Computed values

Calculations on a sheet of Nb2TeSSe2 with LDA (remark: doubtful) yield a vacuum work function of 5.2 eV.